## Zn2SeS (Pca21), light: 405, lifetime: 1, gap: HSE06, bands: semilocal, shift: -0.2
HSE06, with r2SCAN's spin-orbit correction and a shift set by hand results
remark: with an input set by hand
calculated band gap in the cell: 2.67 eV